| crystal | space group | system | theory | d_min(Ti–Se), q = +2 [angstrom] | Ti displacement from the ideal lattice site, charge state +2 [angstrom] | d_min(Ti–Se), q = +1 [angstrom] | Ti displacement from the ideal lattice site, charge state +1 [angstrom] | d_min(Ti–Se), q = 0 [angstrom] | Ti displacement from the ideal lattice site, charge state 0 [angstrom] |
|---|---|---|---|---|---|---|---|---|---|
| Zn7MgSe8 | #216 | Ti substitutional on Zn, atomically ordered alloy, substitution at the 4b Wyckoff site, 4 neighbouring Se atoms, average site–Se distance 2.47 Å | HSE06 | 2.41 | 0.03 | 2.50 | 0.03 | 2.57 | 0.01 |